DFT results

Task: estimate the DFT-LDA result for a (11-20) film of WN (about 7 Å thick, with Cr for the outermost W).
Answer: work function 4.38 eV

Q: What does revTPSS give for the (001) face of gamma-LiAlO₂ (7.8 Å slab) (remark: doubtful: it includes the strain energy of another functional's geometry)?
A: The surface energy per unit area is 1.67 J/m^2.

Q: What does GGA-PBEsol give for a neutral Ga vacancy (site 2 of 4) in Ga6SbBi5 in Pmm2 (24-atom cell, from the pure elements)?
A: The defect formation energy is 1.25 eV.

Q: What does GGA-PBEsol give for the (11-20) surface of AlInO3 in R3c (10.3 Å film)?
A: The E_vac − E_CBM is 4.82 eV.

Task: estimate the GGA-PBEsol result for the (100) face of tetragonal MoGeSi in I4mm, No. 107 (4.9 Å slab).
Answer: nearest-neighbor distance averaged over all atoms 2.583 angstrom, film thickness measured between the outermost atomic centers 3.308 angstrom and shortest nearest-neighbor distance 2.559 angstrom

Q: What does GGA-PBEsol give for the (101̄0) face of trigonal WMo₂ in P3̄m1, No. 164 (15.4 Å slab)?
A: The density of states N(E) averaged over approximately EF ± 0.2 eV is 0.633 states/eV per atom.

Q: What does GGA-PBE give for As substituting for Sb in AuSb2 in Pa-3 (1 in 16)?
A: The energy of substitution is 0.21 eV.

Task: estimate the r²SCAN result for the (100) face of monoclinic Ru₅Rh₂ in C2/m, No. 12 (4.4 Å slab).
Answer: surface energy per unit area 2.81 J/m^2

Task: estimate the r²SCAN+D3(BJ) result for a 2D sheet of monoclinic In₂Ga₄SeS₅ in Cm, No. 8 (2-layer-thick film).
Answer: theoretical bandgap energy 1.97 eV

Task: estimate the GGA-PBEsol result for a substitutional Al impurity (AlSn) in beta-Sn in I4₁/amd, No. 141 (6.25% Al-doped).
Answer: density of states N(E) averaged over approximately EF ± 0.4 eV 0.475 states/eV per atom

Task: estimate the r²SCAN result for substitutional Sb on the Ge site (SbGe) in a sheet of GeTe (5.56% Sb-doped).
Answer: work function 3.56 eV

Q: What does MACE-MPA-0 (machine-learned potential) give for tetragonal Li₄SO in P4/mmm, No. 123?
A: The average volume per atom is 12.0 Å³/atom.